r2SCAN gives PtSi2Zr (Cmcm, #63) an elastic modulus c44 of 82.2 GPa, an elastic modulus c55 of 89.0 GPa and an elastic modulus c66 of 89.6 GPa.
r2SCAN gives Ag4BaMg2 (I4/mmm, #139) (remark: metallic, and in good metals electrons carry most of the heat) an electronic thermal conductivity from the Wiedemann–Franz law at 300 K of 39 W/(m K), a bulk-to-shear modulus ratio of 2.50, a speed of sound (longitudinal) of 3.50 km/s, a v_t of 1.79 km/s, a v_m of 2.00 km/s, a Debye temperature of 212 K and a glass limit of κ_lat of 0.50 W/(m K).
r2SCAN gives Ti4Al2CO (P-3m1) a CIELAB lightness L* of 76, a CIELAB a* of -3, a colour coordinate b* of 6 and a C* (CIELAB color) of 6.
r2SCAN gives Ni4Pt4Rh (I4/mmm, #139) a number of electrons in occupied 3d states per Ni atom of 8.7, an occupied Ni 3d band centre relative to E_F of -2.21 eV, a number of electrons in occupied 4d states per Rh atom of 8.2, an occupied Rh 4d band centre relative to E_F of -3.18 eV, a number of electrons in occupied 5d states per Pt atom of 9.0 and an occupied Pt 5d band centre relative to E_F of -3.67 eV.